First-principles data

| Formula | Space group | System | Theory | Electron affinity [eV] |
|---|---|---|---|---|
| tetragonal TlAlPo₂ | I4/mcm | (100)-oriented surface, slab thickness = 8.6 Å | PBEsol | 4.51 |